{"formula": "GeSi4C", "sg": "Imm2", "xc": "LDA", "lattice parameter a [angstrom]": 3.562, "b [angstrom]": 3.627, "lattice parameter c [angstrom]": 15.46, "D_calc [g/cm³]": 3.275, "mean nearest-neighbour distance [angstrom]": 2.164, "shortest nearest-neighbor distance [angstrom]": 2.014}
{"formula": "N₂OSiTi", "sg": "Cc", "xc": "PBEsol", "lattice parameter a [angstrom]": 9.548, "b [angstrom]": 5.806, "lattice parameter c [angstrom]": 5.087, "D_calc [g/cm³]": 2.825, "mean nearest-neighbour distance [angstrom]": 1.710, "angle β between the conventional lattice vectors a and c [deg]": 90.11}
{"formula": "FeKSe₂", "sg": "C2/c", "case": "substitutional Ni impurity at the Fe site, 1 out of 8", "xc": "r²SCAN", "lattice parameter a [angstrom]": 7.343, "b [angstrom]": 11.72, "lattice parameter c [angstrom]": 5.669, "average nearest-neighbor distance at the 4-coordinate dopant site [angstrom]": 2.320, "volumetric strain based on volume per atom [%]": -0.662}
{"formula": "MoAs", "case": "(001) film, about 10 Å thick", "xc": "PBE", "lattice parameter a [angstrom]": 3.381, "b [angstrom]": 6.051, "mean nearest-neighbour distance [angstrom]": 2.499, "height difference Δz between the highest and lowest atoms [angstrom]": 8.076}